DFT results

monoclinic HfO2, Sn(Hf)-Sr(Hf), charge -2, atom: O with 1 Sn at 1.95 Å, 1 Hf at 2.03 Å and 1 Sr at 2.30 Å, 2.0 Å from the defect / HSE06 ΔSCF on r2SCAN geometries (remark: such values missed their lab check) / core-level O 1s binding-energy shift (relative to the same site in the perfect crystal): -0.85 eV / core-level O 1s binding-energy shift (relative to the mean over O's sites in the perfect crystal): -1.11 eV
bare Cu(100), O atom (bonded to C, and to Cu of the surface) of intact adsorbed acetic acid, coverage 0.99 per nm² / r2SCAN ΔSCF on r2SCAN+rVV10 geometries (remark: not checked against measurements) / core-level O 1s binding-energy shift (relative to O bonded to C in gaseous AcOH, after adding the adsorbate-free surface's work function): -1.24 eV / initial-state part of the O 1s shift (relative to O bonded to C in gaseous AcOH, after adding the adsorbate-free surface's work function): 1.77 eV / final-state (screening) part of the O 1s shift (relative to O bonded to C in gaseous AcOH, after adding the adsorbate-free surface's work function): -3.01 eV
o-phase Hf0.5Zr0.5O2(100) on an amorphous SiO2 layer, O atom (bonded to 2 Zr at 2.11 to 2.24 Å and 2 Hf at 2.15 to 2.17 Å; 2.5 Å from the defect's centre; 5.2 Å into the orthorhombic Hf0.5Zr0.5O2 from the interface) at an O vacancy (charge -2; 4.5 Å into the orthorhombic Hf0.5Zr0.5O2 from the interface) in a stack / r2SCAN ΔSCF on HSE06 geometries (remark: atoms' shifts narrowly missed their lab check; one small model of the interface; the alloy is an ordered stand-in) / core-level O 1s binding-energy shift (relative to the same atom without the defect): -0.21 eV
amorphous In-Ga oxide (In:Ga = 1:5), O atom (neighbours Ga at 1.85 Å (which has 4 O), Ga at 1.85 Å (4 O), Ga at 1.97 Å (5 O); 2.5 Å from the defect) at an O vacancy (charge 0; the missing O was bonded to 3 Ga; nearest metals Ga at 1.5 Å, Ga at 2.0 Å, Ga at 2.1 Å, In at 3.5 Å and Ga at 3.7 Å) / r2SCAN ΔSCF (remark: not checked against measurements; a learned potential made the glass) / core-level O 1s binding-energy shift (relative to its element's mean in the defect-free film): 0.38 eV
a-InGaZnO (In:Ga:Zn = 1:3:6), O atom (neighbours Ga at 1.90 Å (which has 4 O), Zn at 1.97 Å (4 O), Zn at 2.02 Å (4 O), Zn at 2.09 Å (4 O); 1.88 Å from the defect) at an O vacancy (charge +2; the missing O was bonded to 1 Ga and 2 Zn; nearest metals Zn at 1.8 Å, Ga at 2.4 Å, Zn at 2.5 Å, Zn at 2.7 Å and Ga at 2.8 Å) / LAK ΔSCF on r2SCAN geometries (remark: not checked against measurements; a learned potential made the glass; includes a lasting rearrangement of the glass; without the cell's charged background, about 0.2 eV higher per unit of positive charge) / core-level O 1s binding-energy shift (relative to its element's mean in the defect-free film): 1.06 eV
amorphous In-Ga-Zn oxide (In:Ga:Zn = 5:1:6), O atom (neighbours In at 2.08 Å (which has 5 O), In at 2.21 Å (5 O), Zn at 2.22 Å (6 O), In at 2.40 Å (5 O)), defect-free, quenched sample 7 / HSE06 ΔSCF on r2SCAN geometries (remark: not checked against measurements; a learned potential made the glass) / core-level O 1s binding-energy shift (relative to its element's mean in the defect-free film): -0.16 eV
amorphous Al2O3 film on amorphous SiO2, O atom (bonded to 3 Al at 1.76 to 1.82 Å; 2.6 Å from the defect's centre; 2.9 Å into the amorphous Al2O3 from the interface) at an O vacancy (charge 0; 5.2 Å into the amorphous Al2O3 from the interface) in a stack / r2SCAN ΔSCF on HSE06 geometries (remark: atoms' shifts narrowly missed their lab check; one small model of the interface) / core-level O 1s binding-energy shift (relative to the mean line inside the amorphous Al2O3 without the defect): 0.62 eV
amorphous indium gallium oxide with an atomic In:Ga ratio of 1:2, O atom (of a hydroxyl; neighbours In at 2.14 Å (which has 5 O), In at 2.30 Å (5 O), Ga at 2.34 Å (6 O); H at 0.998 Å; 1.0 Å from the defect) at interstitial H (charge -1; as a hydroxyl; nearest metals In at 2.5 Å, In at 2.5 Å, In at 2.5 Å, Ga at 2.9 Å and Ga at 3.1 Å) / HSE06 ΔSCF on r2SCAN geometries (remark: a learned potential made the glass; metals trap two of the electrons, and in HSE06 such forms are almost never as stable as charge +1; includes a lasting rearrangement of the glass; without the cell's charged background, about 0.2 eV higher per unit of positive charge) / core-level O 1s binding-energy shift (relative to its element's mean in the defect-free film): 0.74 eV
hexagonal La2O3 in P-3m1, Ge on La's site next to Ge on La's site, charge 0, atom: O with 2 Ge at 1.82 to 2.07 Å and 2 La at 2.63 Å, 1.8 Å from the defect / PBEsol ΔSCF on r2SCAN geometries (remark: such values missed their lab check) / core-level O 1s binding-energy shift (relative to the same site in the perfect crystal): 1.16 eV / core-level O 1s binding-energy shift (relative to the mean over O's sites in the perfect crystal): 1.29 eV
amorphous In-Zn oxide (In:Zn = 2:1), O atom (of a hydroxyl; neighbours Zn at 2.05 Å (which has 4 O), In at 2.13 Å (6 O), In at 2.26 Å (5 O); H at 0.983 Å; 0.98 Å from the defect) at interstitial H (charge -1; as a hydroxyl; nearest metals In at 2.4 Å, In at 2.5 Å, Zn at 2.6 Å, In at 2.7 Å and In at 2.8 Å) / r2SCAN ΔSCF (remark: a learned potential made the glass; it may ionize in a larger cell; metals trap two of the electrons, and in HSE06 such forms are almost never as stable as charge +1; includes a lasting rearrangement of the glass; without the cell's charged background, about 0.2 eV higher per unit of positive charge) / core-level O 1s binding-energy shift (relative to its element's mean in the defect-free film): 1.29 eV
ZrO2/SiO2/(001) Si heterostructure, O atom (bonded to 2 Si at 1.67 to 1.68 Å with an angle of 168°; 1.7 Å from the defect's centre; 2.5 Å into the amorphous SiO2 from the Si/SiO2 interface at the channel's upper face) at interstitial H (charge +1; 1.0 Å into the amorphous SiO2 from the Si/SiO2 interface at the channel's upper face) in a stack / PBEsol ΔSCF on HSE06 geometries (remark: atoms' shifts narrowly missed their lab check; one small model of the interface) / core-level O 1s binding-energy shift (relative to the mean line inside the amorphous SiO2 on the channel's upper face without the defect): 0.77 eV / initial-state part of the O 1s shift (relative to the mean line inside the amorphous SiO2 on the channel's upper face without the defect): 1.05 eV / final-state (screening) part of the O 1s shift (relative to the mean line inside the amorphous SiO2 on the channel's upper face without the defect): -0.28 eV